DFT results

C4H14Br4N2Pd (#14); r2SCAN+rVV10; bulk modulus 20 GPa
Pd2Ni2Ti2ZrAs4 (#6); r²SCAN; bulk modulus 141 GPa
CaCoRhGe2 (I-4m2); r²SCAN; bulk modulus 100 GPa
FeMnAs4 (#10); r²SCAN; bulk modulus 101 GPa